Calculated properties

When the (211) surface of NaRa4B3N6 [Im-3m] is calculated with r²SCAN (remark: may be polar), the surface energy is 0.8 J/m2.